DFT results

## HfSiO4 (I41/amd), La on Hf's site next to P on Si's site, charge -1, spin 1/2, about C1 symmetry, nucleus: Hf with 8 O at 2.11 to 2.27 Å, 3.68 Å from the atom with the most spin
r2SCAN on HSE06 geometries results
remark: this charge is never the stable one
Voronoi atomic spin population ρ: 0.009 electrons

## zinc blende SiGe, Si-site Fe, an ordered alloy, charge -1, spin 5/2, about Td symmetry, nucleus: Fe with 4 Ge at 2.43 Å, part of the defect and with the most spin
DD-PBE0 on HSE06 geometries results
remark: the ground state is unsure
Voronoi atomic spin population ρ: 3.642 electrons